crystal  space group  case  functional  remark  net spin moment of the cell [μB]  largest spin moment on one atom [μB]
W3MoS5Te3  Pm  Cl substituting for S (site 4 of 5), 1 in 10  DFT (PBEsol)  doubtful  0.000  0.000